crystal  space group  case  functional  highest phonon energy [meV]
B2 HoRh  -  -  DFT-r2SCAN  20
DyCdGa  P-62m, No. 189  -  DFT-r2SCAN  24
ordered Ga0.75Al0.25N  Cm, No. 8  holes  PBEsol on HSE06 bands + SOC  99
ScIr2In  P4/mmm, No. 123  -  DFT-r2SCAN  37